Calculated properties

Calculations on the reaction Nb-O + H2 → Nb-H + H-O of one molecule with one Nb-O bond in glassy Nb₂O₅ (at the saddle point for breaking a typical 1.89 Å bond between the Nb under attack (7 O neighbors) and the leaving O (2 Nb neighbors, bond angle 139°)) with r²SCAN+rVV10 (remark: a learned potential made the glass; other bonds change too; reducing the cations instead may be far more favourable; the attacked bond doesn't fully break) yield an imaginary wavenumber with the rest of the glass held still of 968 cm-1, a distance from the attacked Nb to the leaving O of 2.10 Å, a distance from the attacked Nb to the molecule's attacking H of 1.85 Å, a distance from the molecule's attacking H to the transferred H of 0.99 Å and a distance from the leaving O to the transferred H of 1.20 Å.

Calculations on the reaction Si-Si + HBr → Si-Br + H-Si of one molecule with one Si-Si bond in amorphous SiOₓ with x = 1.75 (modelled as Si40O70) (at one 2.37 Å bond picked for a low transition state, with the attacked Si bonded to 3 O and 1 Si, and the leaving Si to 3 O and 1 Si at angles of 107°, 110° and 112° to the bond, at the transition state) with r²SCAN+rVV10 (remark: the glass is a bond-switching model; other bonds change too) yield an imaginary wavenumber with the rest of the glass held still of 625 cm-1, a distance from the attacked Si to the leaving Si of 2.68 Å, a distance from the attacked Si to the molecule's Br of 2.94 Å, a distance from the molecule's Br to the transferred H of 1.83 Å and a distance from the leaving Si to the transferred H of 1.86 Å.

Calculations on the reaction Si-CH3 + H2S → Si-SH + CH4 of one molecule with one Si-CH3 bond in hydrogenated amorphous silicon carbide (SiC:H) with 42% H (modelled as Si40C44H60) (at one 1.85 Å bond picked for a low transition state, with the attacked Si bonded to 4 C, and the leaving C to 3 H and 1 Si at angles of 105°, 111° and 116° to the bond, at the transition state) with r²SCAN+rVV10 (remark: the glass is a bond-switching model) yield an imaginary wavenumber with the rest of the glass held still of 217 cm-1, a distance from the attacked Si to the leaving C of 2.20 Å, a distance from the attacked Si to the molecule's S of 2.99 Å, a distance from the molecule's S to the transferred H of 2.15 Å and a distance from the leaving C to the transferred H of 1.20 Å.

With r²SCAN+rVV10, we obtain for the reaction Ga-O + H2O → Ga-OH + H-O of one molecule with one Ga-O bond in glassy InGaZnO₄ (at the TS of a bond of 1.84 Å taken as typical, attacked Ga having 4 O neighbours, leaving O having 2 Ga and 1 Zn neighbours at 118° and 122° from the bond) (remark: a learned potential made the glass; other bonds change too; the attacked bond doesn't fully break) an imaginary wavenumber with the rest of the glass held still of 608 cm-1, a distance from the attacked Ga to the leaving O of 1.91 Å, a distance from the attacked Ga to the molecule's O of 2.56 Å, a distance from the molecule's O to the transferred H of 1.26 Å and a distance from the leaving O to the transferred H of 1.19 Å.